First-principles data

1. In4N3As in Cm, germanium incorporated on the indium sublattice (next to 4 N), on 1 of 16 sublattice sites: rev-vdW-DF2 electronic density of states near the Fermi level (within about 0.4 eV) 0.113 states/eV per atom
2. VNiGe in P2_1/m, (110) slab, 11.3 Å thick: HSE06 electron work function 4.14 eV
3. Rh2CuSi in P4/mmm: r2SCAN+SOC electronic density of states near the Fermi level (within about 0.4 eV) 0.441 states/eV per atom
4. BaCoGa4 in Pmma, neutral gallium vacancy defect (7-fold site), supercell size: 24 atoms: optB88-vdW electronic density of states near the Fermi level (within about 0.4 eV) 0.567 states/eV per atom